Calculated properties

r2SCAN+U predicts that CsFeScF6 in C2 has a Fe atomic magnetic moment μ(Fe) of 3.49 μ_B.
r2SCAN+U+rVV10 predicts that LiV2Br8 in C2/m has a V atomic magnetic moment μ(V) of 1.48 μ_B.
DFT-r2SCAN predicts that Ni4Pd5Pt2 in C2/m has a Pt atomic magnetic moment μ(Pt) of 0.38 μ_B.
r2SCAN+rVV10 gives Mn2TaSe6 in C2/m a Mn atomic magnetic moment μ(Mn) of 3.50 μ_B and a Ta atomic magnetic moment μ(Ta) of 0.17 μ_B.